r2SCAN with a full core hole gives an O atom (neighbours Ga at 1.91 Å (which has 5 O), In at 2.09 Å (6 O), Zn at 2.09 Å (5 O), In at 2.29 Å (6 O)) in amorphous phase of InGaZnO4 (3 K/ps quench) (defect-free, melt-quenched sample 5, broadened by 1 eV, energy scale aligned to the experimental peak of ZnO) (remark: not checked against measurements; a learned potential made the glass) a peak cross-section of the O K-edge absorption (1st of 3 peaks) of 0.92 Mb, a peak cross-section of the O K-edge absorption (2nd of 3 peaks) of 0.96 Mb and a peak cross-section of the O K-edge absorption (3rd of 3 peaks) of 0.71 Mb. r2SCAN with a full core hole gives an O atom (of a hydroxyl; neighbours Ga at 1.90 Å (which has 5 O), In at 2.08 Å (5 O); H at 0.987 Å; 0.99 Å from the defect) at interstitial H (charge +1; as a hydroxyl; nearest metals Ga at 2.5 Å, In at 2.7 Å, In at 2.8 Å, Ga at 3.1 Å and In at 3.1 Å) in amorphous In-Ga oxide (In:Ga = 2:1) (1 eV broadening, energy scale calibrated to ZnO's measured peak) (remark: not checked against measurements; a learned potential made the glass; includes a lasting rearrangement of the glass) a peak cross-section of the O K-edge absorption (1st of 3 peaks) of 1.11 Mb, a peak cross-section of the O K-edge absorption (2nd of 3 peaks) of 1.30 Mb and a peak cross-section of the O K-edge absorption (3rd of 3 peaks) of 0.39 Mb.